Formula  Case  Theory  Remark  Lowest-energy charge state with the Fermi level at the InP valence band edge [e]  Stable charge q at the InP conduction-band edge Fermi level position [e]
interstitial hydrogen near the interface of a HfO2 layer on In-terminated InP(001)  6.2 Å into the InP from interface 2, the lower cation-terminated (001) face of InP against HfO2, bonded to 1 P at charge +1, bonded to 1 In at charge -1  TASK  one site in one model; shallow levels aren't counted; its depth differs with its charge  1  -1